When CaNb$_2$Ru$_3$ intermetallic (P4/mmm, #123) is calculated with r2SCAN meta-GGA, the plasma energy is 2.4 eV, the root mean square Fermi speed is 0.34 ×10⁶ m/s, the coupling weighted logarithmic mean phonon energy is 18 meV, the coupling weighted root mean square phonon energy is 21 meV, the lambda times mean square phonon energy is 97 meV² and the phonon energy below which half of lambda lies is 19 meV.

We ran r2SCAN meta-GGA on LaAuAl3 (I4mm) and found that its plasma energy is 4.2 eV, its root mean square Fermi speed is 0.76 ×10⁶ m/s, its coupling weighted logarithmic mean phonon energy is 16 meV, its coupling weighted root mean square phonon energy is 22 meV, its lambda times mean square phonon energy is 110 meV² and its phonon energy below which half of lambda lies is 14 meV.

We ran r2SCAN meta-GGA on alpha-Ta5Si3 (I4/mcm) and found that its plasma energy (a) is 4.0 eV and its plasma energy (c) is 4.1 eV.

We ran r2SCAN meta-GGA on Ba$_4$RhAuZn$_2$ intermetallic (P-6m2, #187) and found that its plasma energy is 2.1 eV, its root mean square Fermi speed is 0.37 ×10⁶ m/s, its coupling weighted logarithmic mean phonon energy is 5.9 meV, its coupling weighted root mean square phonon energy is 8.8 meV, its lambda times mean square phonon energy is 21 meV² and its phonon energy below which half of lambda lies is 7.0 meV.